Formula	System	Method	Remark	Harmonic wavenumber [cm-1]
SiO2(101) (α-cristobalite, 4.9 single silanols/nm²)	band of the scissor of OH2 bonded to Mg (one mode per cell) at the reacting site before the step Mg-O-H* + HfCl4 → Mg-O-HfCl3* + HCl (earlier: MgCp2 binds at O-H and loses Cp as CpH, then H2O replaces the grafted group's Cp with OH, releasing CpH), 1.6 nm² cell	DFT-PBEsol	such values missed their lab check in r2SCAN+rVV10; other bonds also changed, which the equation doesn't show	1574